(110)-oriented rutile TiO2 with a bare surface, reaction Ti(OCH3)* + CH3OH(g) → Ti(OCH3)2* + H* (on O) at a top Ti atom (originally bonded to 5 O), 1.15 nm² cell / HSE06-D3(BJ)//r²SCAN+rVV10 (remark: not checked against measurements; a state may be metastable; sensitive to the slab's thickness) / ligand-uptake reaction energy -0.11 eV
Ta(CH3)Cl2* → Ta(CH3)Cl* + Cl* on the Si-terminated TaSi2(10-12) surface / RPBE//rev-vdW-DF2 (remark: this method puts whole depositions too far uphill; the surface itself rearranges) / energy of reaction with all species adsorbed separately -0.07 eV